Relaxed structures from a DFT study of a Ga vacancy near the interface of pseudomorphic Al0.25Ga0.75N on GaN(0001)

They can include metastable forms and reference structures, such as a clean host or a free molecule. Learned potentials proposed many of the starting structures, and made any amorphous part.

A periodic cell (Al40Ga279N320, charge +2, net moment 1 μB), relaxed in HSE06:
639
Lattice="12.7344 11.0283 0 -12.7344 11.0283 0 0 0 25.7721" pbc="T T T"
N 4.726 4.581 0.601
N -9.574 12.892 0.587
N -0.021 1.842 0.733
N -4.793 4.602 0.716
N -1.615 4.603 0.731
N 1.564 4.599 0.7
N 6.353 7.35 0.653
N -6.381 7.364 0.667
N -3.2 7.363 0.717
N -0.02 7.36 0.68
N 3.169 7.362 0.713
N -11.152 10.114 0.719
N -7.978 10.123 0.707
N -4.788 10.117 0.708
N -1.606 10.114 0.712
N 1.583 10.113 0.713
N 4.764 10.113 0.711
N 7.951 10.109 0.712
N 11.13 10.11 0.715
N -6.385 12.871 0.698
N -3.198 12.869 0.662
N -0.01 12.873 0.71
N 3.174 12.871 0.667
N 6.357 12.874 0.713
N 9.537 12.871 0.674
N -4.798 15.623 0.694
N -1.602 15.625 0.708
N 1.58 15.628 0.71
N 4.766 15.63 0.712
N -3.194 18.383 0.704
N -0.009 18.386 0.666
N 3.174 18.391 0.71
Ga 3.161 3.682 1.318
Ga -4.795 6.443 1.345
Ga 4.763 6.428 1.302
Ga 1.572 6.451 1.34
Ga -6.376 9.193 1.343
Ga -0.011 9.196 1.345
Ga 6.354 9.183 1.333
Ga -11.148 11.96 1.333
Ga -7.988 11.969 1.319
Ga -4.78 11.956 1.339
Ga -1.606 11.957 1.338
Ga 1.587 11.956 1.339
Ga 4.76 11.954 1.339
Ga 7.947 11.95 1.343
Ga -6.401 14.719 1.311
Ga -3.2 14.704 1.331
Ga 3.173 14.702 1.339
Ga -4.793 17.466 1.328
Ga -1.599 17.466 1.337
Ga 1.576 17.466 1.341
Ga 4.77 17.468 1.342
Ga -0.017 20.212 1.349
Ga -3.207 3.674 1.354
Ga -0.027 3.685 1.366
Ga -1.606 6.447 1.354
Ga -9.562 9.19 1.362
Ga -3.194 9.199 1.355
Ga 3.175 9.199 1.354
Ga 9.536 9.188 1.352
Ga 11.112 11.946 1.357
Ga -0.011 14.708 1.35
Ga 6.353 14.708 1.356
N -3.196 3.676 3.303
N -0.012 3.681 3.306
N 3.17 3.677 3.268
N -4.789 6.44 3.297
N -1.602 6.439 3.303
N 1.578 6.436 3.29
N 4.766 6.426 3.263
N -9.56 9.196 3.303
N -6.38 9.197 3.292
N -3.195 9.197 3.303
N -0.01 9.193 3.297
N 3.175 9.192 3.301
N 6.357 9.187 3.288
N 9.542 9.191 3.3
N 7.951 11.949 3.296
N 11.13 11.95 3.303
N -11.146 11.956 3.282
N -7.98 11.958 3.271
N -4.788 11.955 3.288
N -1.605 11.953 3.292
N 1.585 11.952 3.293
N 4.765 11.951 3.293
N -6.389 14.712 3.266
N -3.197 14.706 3.285
N -0.01 14.708 3.299
N 3.175 14.706 3.293
N 6.357 14.708 3.304
N -4.787 17.464 3.282
N -1.598 17.466 3.29
N 1.582 17.467 3.293
N 4.768 17.468 3.294
N -0.008 20.221 3.297
Ga -0.01 1.84 3.936
Ga -4.787 4.601 3.939
Ga -1.606 4.601 3.942
Ga 1.583 4.6 3.932
Ga 4.761 4.598 3.923
Ga 6.354 7.349 3.922
Ga -6.378 7.358 3.939
Ga -3.196 7.358 3.939
Ga -0.01 7.357 3.94
Ga 3.178 7.351 3.923
Ga -11.152 10.116 3.935
Ga -7.968 10.12 3.931
Ga -4.787 10.117 3.935
Ga -1.6 10.115 3.935
Ga 1.583 10.114 3.934
Ga 4.768 10.112 3.931
Ga 7.947 10.109 3.932
Ga 11.132 10.109 3.94
Ga -9.562 12.874 3.935
Ga -6.382 12.875 3.917
Ga -3.194 12.872 3.932
Ga -0.008 12.869 3.932
Ga 3.175 12.869 3.936
Ga 6.357 12.868 3.935
Ga 9.537 12.868 3.945
Ga -4.791 15.625 3.917
Ga -1.604 15.626 3.928
Ga 1.584 15.626 3.933
Ga 4.765 15.627 3.935
Ga -3.194 18.379 3.929
Ga -0.009 18.382 3.938
Ga 3.175 18.382 3.937
N -0.004 1.839 5.889
N -4.782 4.599 5.892
N -1.598 4.597 5.894
N 1.587 4.596 5.885
N 4.766 4.595 5.877
N -6.374 7.357 5.891
N -3.19 7.355 5.892
N -0.005 7.353 5.891
N 3.179 7.351 5.879
N 6.358 7.351 5.878
N -11.148 10.115 5.888
N -7.966 10.117 5.884
N -4.783 10.113 5.887
N -1.598 10.111 5.888
N 1.586 10.111 5.888
N 4.77 10.111 5.885
N 7.952 10.11 5.886
N 11.137 10.111 5.892
N -9.558 12.871 5.885
N -6.377 12.87 5.874
N -3.191 12.868 5.885
N -0.006 12.868 5.886
N 3.178 12.868 5.889
N 6.362 12.868 5.889
N 9.545 12.868 5.895
N -4.786 15.623 5.874
N -1.6 15.625 5.883
N 1.586 15.626 5.886
N 4.769 15.627 5.889
N -3.191 18.38 5.883
N -0.006 18.383 5.89
N 3.178 18.385 5.89
Ga -3.191 3.679 6.53
Ga -0.005 3.678 6.529
Ga 3.178 3.679 6.527
Ga -4.781 6.436 6.529
Ga -1.598 6.436 6.529
Ga 1.588 6.435 6.524
Ga 4.769 6.433 6.52
Ga -9.556 9.195 6.527
Ga -6.374 9.195 6.526
Ga -3.189 9.194 6.527
Ga -0.005 9.193 6.526
Ga 3.179 9.19 6.521
Ga 6.36 9.189 6.52
Ga 9.543 9.19 6.524
Ga -1.597 11.95 6.523
Ga 1.586 11.949 6.524
Ga 4.77 11.948 6.524
Ga 7.951 11.947 6.527
Ga 11.137 11.949 6.529
Ga -11.148 11.95 6.529
Ga -7.965 11.952 6.524
Ga -4.784 11.952 6.52
Ga -6.375 14.706 6.52
Ga -3.192 14.707 6.518
Ga -0.006 14.706 6.522
Ga 3.178 14.706 6.525
Ga 6.361 14.706 6.527
Ga -4.784 17.461 6.516
Ga -1.599 17.462 6.522
Ga 1.586 17.463 6.525
Ga 4.769 17.464 6.527
Ga -0.005 20.221 6.527
N -3.185 3.677 8.484
N -0.001 3.676 8.488
N 3.181 3.676 8.482
N -4.777 6.434 8.483
N -1.594 6.434 8.483
N 1.59 6.431 8.48
N 4.772 6.431 8.476
N -9.553 9.194 8.486
N -6.371 9.193 8.482
N -3.186 9.191 8.484
N -0.002 9.19 8.48
N 3.181 9.189 8.479
N 6.365 9.189 8.476
N 9.549 9.191 8.481
N -11.143 11.95 8.485
N -7.963 11.95 8.481
N -4.78 11.949 8.477
N -1.594 11.947 8.478
N 1.59 11.947 8.479
N 4.773 11.947 8.479
N 7.957 11.947 8.481
N 11.143 11.949 8.485
N -6.372 14.704 8.479
N -3.187 14.706 8.473
N -0.002 14.705 8.479
N 3.182 14.705 8.479
N 6.365 14.705 8.484
N -4.778 17.461 8.472
N -1.594 17.462 8.477
N 1.59 17.462 8.48
N 4.773 17.462 8.481
N 0 20.221 8.483
Ga -0.001 1.837 9.123
Ga -4.777 4.596 9.119
Ga -1.595 4.597 9.12
Ga 1.592 4.596 9.121
Ga 4.771 4.596 9.118
Ga -6.369 7.353 9.114
Ga -3.185 7.351 9.119
Ga -0.001 7.353 9.115
Ga 3.182 7.351 9.114
Ga 6.365 7.352 9.109
Ga -11.146 10.112 9.121
Ga -7.959 10.113 9.12
Ga -4.777 10.111 9.114
Ga -1.591 10.11 9.116
Ga 1.59 10.109 9.116
Ga 4.774 10.109 9.113
Ga 7.955 10.109 9.114
Ga 11.141 10.11 9.116
Ga -9.552 12.868 9.12
Ga -6.37 12.866 9.117
Ga -3.185 12.867 9.108
Ga -0.001 12.865 9.114
Ga 3.182 12.866 9.113
Ga 6.365 12.865 9.116
Ga 9.548 12.867 9.116
Ga -4.776 15.625 9.11
Ga -1.595 15.624 9.111
Ga 1.591 15.623 9.114
Ga 4.772 15.624 9.116
Ga -3.186 18.379 9.111
Ga -0.002 18.38 9.112
Ga 3.182 18.379 9.115
N 0.005 1.834 11.086
N -4.77 4.595 11.077
N -1.591 4.596 11.079
N 1.599 4.594 11.084
N 4.772 4.595 11.079
N -3.179 7.347 11.078
N 0.002 7.35 11.071
N 3.185 7.349 11.072
N -6.365 7.351 11.07
N 6.369 7.351 11.064
N -11.143 10.114 11.084
N -7.954 10.113 11.082
N -4.774 10.108 11.073
N -1.586 10.108 11.075
N 1.591 10.108 11.074
N 4.778 10.109 11.072
N 7.958 10.11 11.072
N 11.146 10.111 11.075
N -9.549 12.866 11.082
N -6.367 12.861 11.079
N -3.18 12.865 11.064
N 0.003 12.862 11.071
N 3.185 12.865 11.067
N 6.368 12.863 11.074
N 9.553 12.867 11.072
N -4.77 15.624 11.068
N -1.591 15.624 11.069
N 1.596 15.624 11.072
N 4.775 15.624 11.074
N -3.182 18.377 11.069
N 0.002 18.38 11.067
N 3.186 18.377 11.074
Ga -3.181 3.674 11.713
Ga 0.001 3.678 11.701
Ga 3.186 3.672 11.722
Ga -4.773 6.432 11.711
Ga -1.585 6.433 11.716
Ga 1.593 6.436 11.711
Ga 4.779 6.438 11.706
Ga -9.549 9.186 11.695
Ga -6.361 9.185 11.706
Ga -3.178 9.188 11.698
Ga 0.004 9.185 11.713
Ga 3.186 9.189 11.699
Ga 6.368 9.188 11.706
Ga 9.55 9.189 11.695
Ga -7.96 11.949 11.72
Ga -4.766 11.946 11.703
Ga -1.589 11.946 11.707
Ga 1.596 11.946 11.708
Ga 4.775 11.946 11.708
Ga 7.961 11.947 11.709
Ga 11.14 11.947 11.71
Ga -11.136 11.95 11.724
Ga -6.361 14.706 11.691
Ga -3.179 14.701 11.703
Ga 0.003 14.702 11.694
Ga 3.186 14.7 11.708
Ga 6.369 14.702 11.698
Ga -4.775 17.463 11.703
Ga -1.589 17.461 11.705
Ga 1.591 17.46 11.707
Ga 4.78 17.46 11.708
Ga -0.001 20.214 11.707
N -9.546 9.184 13.649
N 9.555 9.189 13.646
N -6.356 14.705 13.642
N 0.007 14.701 13.645
N 6.373 14.702 13.649
N -3.175 3.641 13.679
N 3.19 3.635 13.7
N 0.005 3.677 13.656
N -4.797 6.447 13.675
N -1.551 6.446 13.683
N 1.568 6.449 13.676
N 4.81 6.454 13.67
N 0.008 9.148 13.678
N -6.357 9.15 13.671
N -3.174 9.185 13.65
N 3.188 9.185 13.651
N 6.372 9.156 13.668
N -11.103 11.967 13.707
N -7.987 11.965 13.7
N -4.733 11.959 13.668
N -1.612 11.958 13.67
N 1.628 11.96 13.671
N 4.75 11.961 13.67
N 7.993 11.964 13.671
N 11.116 11.963 13.677
N -3.175 14.666 13.666
N 3.189 14.666 13.671
N -4.799 17.479 13.665
N -1.557 17.476 13.668
N 1.566 17.476 13.671
N 4.812 17.476 13.672
N 0.002 20.18 13.672
Ga -0.007 1.846 14.284
Ga -4.772 4.59 14.287
Ga -1.585 4.593 14.298
Ga 1.589 4.601 14.283
Ga 4.796 4.604 14.272
Al -6.359 7.344 14.269
Ga -3.175 7.349 14.288
Al 0.01 7.348 14.285
Ga 3.187 7.353 14.293
Al 6.376 7.355 14.267
Ga -11.139 10.094 14.274
Ga -7.95 10.092 14.271
Ga -4.761 10.103 14.281
Ga -1.582 10.104 14.287
Ga 1.6 10.105 14.289
Ga 4.778 10.106 14.285
Ga 7.964 10.108 14.282
Ga 11.142 10.105 14.283
Al -9.543 12.867 14.306
Ga -6.344 12.871 14.267
Al -3.169 12.863 14.265
Ga 0.009 12.864 14.283
Al 3.189 12.862 14.27
Ga 6.37 12.865 14.284
Al 9.551 12.866 14.272
Ga -4.762 15.625 14.277
Ga -1.582 15.619 14.28
Ga 1.596 15.617 14.282
Ga 4.782 15.617 14.284
Ga -3.178 18.38 14.281
Al 0.004 18.374 14.268
Ga 3.189 18.372 14.282
N -4.795 4.572 16.248
N 1.565 4.582 16.25
N 4.834 4.59 16.23
N -6.356 7.341 16.169
N 0.018 7.34 16.19
N 6.382 7.356 16.162
N -11.109 10.074 16.243
N -7.974 10.068 16.238
N -4.731 10.084 16.244
N -1.607 10.082 16.248
N 1.63 10.085 16.249
N 4.75 10.087 16.243
N 7.997 10.093 16.241
N 11.119 10.09 16.246
N -6.334 12.9 16.23
N -3.163 12.862 16.163
N 0.012 12.897 16.242
N 3.19 12.862 16.167
N 6.371 12.899 16.243
N 9.552 12.867 16.172
N -4.787 15.606 16.233
N -1.549 15.603 16.239
N 1.571 15.602 16.242
N 4.813 15.602 16.244
N -3.174 18.415 16.24
N 0.007 18.374 16.168
N 3.191 18.41 16.244
N -0.008 1.881 16.257
N -1.544 4.571 16.266
N -3.17 7.379 16.25
N 3.185 7.378 16.257
N -9.538 12.866 16.277
Ga -3.176 3.666 16.849
Ga 3.208 3.75 16.804
Ga -4.769 6.428 16.845
Ga 4.803 6.453 16.85
Al -9.542 9.175 16.834
Ga -6.342 9.162 16.837
Al -3.166 9.182 16.842
Al 3.192 9.186 16.847
Ga 6.375 9.184 16.842
Al 9.552 9.187 16.838
Ga -11.188 11.915 16.79
Ga -7.885 11.911 16.779
Ga -4.733 11.944 16.835
Ga -1.579 11.944 16.842
Ga 1.609 11.946 16.845
Ga 4.773 11.947 16.844
Ga 7.965 11.949 16.843
Ga 11.121 11.946 16.843
Al -6.342 14.71 16.831
Ga -3.168 14.694 16.839
Al 0.011 14.699 16.837
Ga 3.191 14.69 16.842
Al 6.374 14.7 16.84
Ga -4.772 17.465 16.841
Ga -1.58 17.458 16.84
Ga 1.591 17.456 16.841
Ga 4.791 17.456 16.841
Ga -0.006 20.193 16.841
Al 0.017 3.684 16.87
Ga -1.573 6.434 16.858
Ga 1.596 6.43 16.882
Ga 0.015 9.174 16.856
N -9.542 9.193 18.737
N -3.168 9.18 18.738
N 3.191 9.179 18.74
N 9.556 9.19 18.733
N -6.339 14.694 18.712
N 0.013 14.7 18.732
N 6.376 14.704 18.736
N -3.165 3.64 18.812
N 0.05 3.68 18.791
N 3.228 3.655 18.797
N -4.795 6.448 18.806
N -1.541 6.443 18.821
N 4.824 6.459 18.791
N -6.353 9.147 18.803
N 0.02 9.123 18.819
N 6.377 9.157 18.798
N -7.951 11.947 18.79
N -11.115 11.961 18.807
N -4.72 11.956 18.797
N -1.604 11.951 18.802
N 1.634 11.957 18.804
N 4.748 11.963 18.802
N 7.996 11.968 18.802
N 11.113 11.965 18.808
Al -9.525 12.869 18.831
N -3.163 14.66 18.796
N 3.192 14.664 18.802
N -4.796 17.476 18.799
N -1.55 17.479 18.8
N 1.568 17.48 18.802
N 4.815 17.48 18.803
N 0.009 20.184 18.807
N 1.587 6.389 18.872
Ga -0.016 1.845 19.399
Ga -4.775 4.588 19.406
Ga -1.572 4.592 19.42
Al -6.356 7.341 19.399
Al 0.026 7.324 19.434
Ga -3.169 7.352 19.411
Ga 3.21 7.352 19.421
Al 6.381 7.356 19.406
Ga -11.129 10.093 19.39
Ga -7.949 10.086 19.381
Ga -4.747 10.098 19.398
Ga -1.577 10.091 19.407
Ga 1.612 10.098 19.412
Ga 4.777 10.102 19.406
Ga 7.968 10.107 19.406
Ga 11.133 10.099 19.401
Ga -6.326 12.887 19.372
Al -3.155 12.862 19.394
Ga 0.016 12.869 19.404
Al 3.19 12.862 19.405
Ga 6.367 12.872 19.405
Al 9.545 12.868 19.404
Ga -4.76 15.617 19.406
Ga -1.57 15.616 19.401
Ga 1.595 15.614 19.404
Ga 4.788 15.614 19.404
Ga -3.177 18.384 19.403
Al 0.007 18.373 19.399
Ga 3.191 18.377 19.403
Ga 1.666 4.532 19.496
Ga 4.842 4.607 19.47
N 4.964 4.655 21.326
N -6.364 7.346 21.292
N 0.044 7.295 21.326
N 6.398 7.393 21.29
N -6.328 12.909 21.336
N -3.149 12.863 21.286
N 3.185 12.868 21.296
N 9.534 12.877 21.296
N 0.011 18.382 21.291
N -0.046 1.872 21.364
N -4.805 4.579 21.366
N -1.54 4.571 21.381
N -3.17 7.381 21.372
N 3.199 7.389 21.376
N -11.097 10.127 21.36
N -7.99 10.104 21.352
N -4.732 10.088 21.363
N -1.605 10.071 21.368
N 1.631 10.084 21.371
N 4.747 10.097 21.365
N 8 10.107 21.364
N 11.11 10.089 21.366
N 0.014 12.902 21.364
N 6.361 12.911 21.364
N -4.748 15.595 21.361
N -1.534 15.606 21.36
N 1.57 15.61 21.364
N 4.808 15.612 21.364
N -3.171 18.419 21.361
N 3.187 18.438 21.364
N 1.691 4.42 21.629
Ga 4.816 6.419 21.93
Al -6.356 14.748 21.938
Al -0.049 3.641 22.043
Ga -3.194 3.673 21.98
Ga -4.773 6.431 21.974
Ga -1.573 6.434 21.991
Ga 1.654 6.436 22.041
Ga -6.325 9.143 21.971
Al -9.55 9.194 21.983
Al -3.165 9.182 21.974
Ga 0.021 9.162 21.976
Al 3.196 9.192 21.975
Ga 6.374 9.195 21.968
Al 9.539 9.183 21.97
Ga -4.694 11.949 21.964
Ga -1.57 11.94 21.968
Ga 1.607 11.948 21.972
Ga 11.058 11.933 21.982
Ga 4.765 11.954 21.97
Ga 7.946 11.957 21.973
Ga -3.151 14.698 21.967
Al 0.014 14.703 21.97
Ga 3.187 14.694 21.97
Al 6.363 14.708 21.972
Ga -4.781 17.463 21.951
Ga -1.584 17.459 21.966
Ga 1.591 17.462 21.971
Ga 4.78 17.463 21.971
Ga -0.03 20.18 21.975
Ga -11.414 11.848 22.083
Ga -7.648 11.813 22.063
N 2.573 3.462 22.265
N 2.93 3.649 23.636
N -6.386 14.702 23.838
N -3.213 3.64 23.933
N -0.075 3.671 23.908
N -4.822 6.462 23.928
N -1.573 6.459 23.943
N 4.792 6.478 23.902
N -9.563 9.199 23.865
N -6.383 9.166 23.92
N -3.194 9.198 23.865
N -0.01 9.16 23.93
N 3.177 9.2 23.867
N 6.361 9.159 23.926
N 9.542 9.19 23.862
N -11.16 11.95 23.937
N -8.023 11.993 23.894
N -4.755 11.975 23.916
N -1.632 11.97 23.923
N 1.621 11.971 23.927
N 4.733 11.973 23.926
N 7.979 11.97 23.928
N 11.084 11.964 23.931
N -3.19 14.665 23.924
N -0.004 14.707 23.863
N 3.177 14.67 23.926
N 6.354 14.71 23.864
N -4.819 17.483 23.913
N -1.563 17.482 23.922
N 1.552 17.486 23.925
N 4.802 17.489 23.925
N -0.01 20.179 23.924
N 1.536 6.487 23.967
Ga 4.757 4.625 24.389
Ga -4.805 4.599 24.539
Ga 1.474 4.649 24.547
Al -6.378 7.355 24.545
Ga -3.2 7.368 24.541
Ga 3.182 7.38 24.542
Al 6.361 7.359 24.526
Ga -4.774 10.114 24.536
Ga -1.603 10.116 24.534
Ga 1.591 10.115 24.535
Ga 4.766 10.115 24.532
Ga 7.952 10.109 24.534
Ga 11.117 10.099 24.542
Al -9.609 12.879 24.465
Ga -6.355 12.906 24.542
Al -3.183 12.873 24.54
Ga -0.003 12.875 24.532
Al 3.177 12.87 24.542
Ga 6.353 12.876 24.535
Ga -4.786 15.631 24.516
Ga -1.592 15.621 24.531
Ga 1.581 15.62 24.533
Ga 4.769 15.623 24.534
Ga -3.194 18.383 24.525
Al -0.011 18.372 24.543
Ga 3.176 18.377 24.536
Ga -0.065 1.855 24.584
Ga -1.648 4.609 24.562
Al -0.027 7.379 24.561
Ga -11.154 10.07 24.563
Ga -7.983 10.091 24.552
Al 9.521 12.871 24.553
